DFT results

compound & system & theory & remark & mean ICOHP per Cl–In bond, added Cl with 1 In neighbours [eV] & avg. Cl-In bond order from ICOBI, added Cl on 1 In \\
\hline
InP(110) slab with 4.1 HCl per nm² adsorbed on its originally bare surface & 1.47 nm² cell & r²SCAN+rVV10 & from a provisional projection & -5.43 & 0.81 \\